Calculated properties

| compound | system | method | remark | result |
|---|---|---|---|---|
| Sn-for-Ta substitution in amorphous Ta<sub>50</sub>N<sub>32</sub>O<sub>18</sub> | mean over sites | RPBE on r²SCAN geometries | not checked against measurements; a learned potential made the glass | E<sub>sub</sub> with μ_Sn and μ_Ta set to the bulk elements 2.56 eV |
| germanium replacing one aluminum atom in the outermost layer of the (110) surface of IrAl terminated by aluminum and iridium | - | RPBE on rescaled rev-vdW-DF2 geometries | the same calculation in rev-vdW-DF2 missed its lab check on pure metals | E<sub>f</sub>(Ge_Al) with respect to solid Ge and Al 0.59 eV; impurity segregation energy, E(this site) − E(same site type 4.4 Å deep) -1.51 eV |